{"compound": "hydroxylated wurtzite ZnO(0001), with 5.6 bridging OH per nm²", "system": "surface Zn atom (bonded to 3 O, and to O of the adsorbate; 1.3 Å below the adsorbate-free surface's top heavy atom) beside intact adsorbed H2O, coverage 0.92 per nm²", "method": "r²SCAN ΔSCF on r²SCAN+rVV10 geometries", "remark": "the slab has an unscreened polarization field; the slab's own field lowers the top's lines by roughly 0.2 eV against the substrate's; its calibration, in a metal, may not carry over; a bond of the surface opens", "core-level Zn 2p3/2 binding energy (from the vacuum level of the adsorbate-free surface, calibrated to one measured line) [eV]": 1024.44}